Simulation summary

formula  symmetry  case  theory  remark  result
L21 SnMnCo₂  -  -  r2SCAN meta-GGA  -  ρ 9.18 g/cm^3; formation energy with respect to competing phases -14 meV/atom; energy of cohesion 4.09 eV per atom; electronic DOS g(EF) 0.39 per eV per atom
Cu₆₃Sb  Fm-3m  -  r2SCAN meta-GGA  -  bulk modulus 159 GPa
GdLaN₂  R-3m  -  r2SCAN+rVV10  the magnetic order is undecided  largest atom-resolved magnetic moment 6.93 μB; saturation magnetic polarisation Js 1.21 T; magnetic energy difference ΔE = E_other − EFM (lowest-energy other order) 1 meV per magnetic atom
1T-TiS2  P-3m1  -  r2SCAN+rVV10  -  shear modulus μ 31 GPa; Young's modulus E 74 GPa
Sr3(BO3)2  R-3c  -  G0W0 with spin-orbit coupling  -  computed Eg 7.4 eV
Sn₁₅Fe₄₈Ti  Fmm2  -  r2SCAN meta-GGA  -  computed Eg 0.0 eV
one-dimensional long-period superstructure PdCu3  P4/mmm  (110) surface  r2SCAN meta-GGA  -  surface energy 1.8 J m⁻²
Al₁₅Cu₈SiO₃₂  C2/m  -  r2SCAN+U  -  bulk modulus 205 GPa
SnLi₂TeO₆  Pnn2  (0 1 0)-oriented surface  r2SCAN meta-GGA  -  ionization energy (IE) calculated with a semilocal XC functional 8.09 eV; electron affinity Eea calculated with a semilocal XC functional 5.01 eV
Ca₂SeCl₂  P-3m1  -  r2SCAN+rVV10  -  bulk modulus 27 GPa
Mo₄Sr₅Ba₇N₁₆  P2₁  neutral N-site vacancy, N-rich conditions  r2SCAN meta-GGA  -  defect formation enthalpy ΔHf 3.1 eV
Zr₁₆MgAs₁₅  Im-3m  -  r2SCAN meta-GGA  -  computed Eg 0.0 eV